First-principles data

formula	symmetry	system	theory	remark	result
Lu2O2S	P-3m1	cell parameters taken from Sc2O2S	DFT (r2SCAN)	-	nearest-neighbor distance averaged over all atoms 2.232 Å; average distance from the Lu site to its 4 nearest neighbors 2.141 Å
BiSbSTe2	Cm	-1% uniaxial strain along [010]	rVV10	without LO-TO splitting	maximum zone-center phonon frequency (no LO-TO splitting) 203 1/cm
Cs2PdSe2	Immm	cell parameters taken from Cs2PdS2	DFT (r2SCAN)	-	computed direct band gap 1.699 eV
GaPd8	I4/mmm	-	PET-MAD-S 1.6 (machine-learned potential)	-	bulk modulus K 168 GPa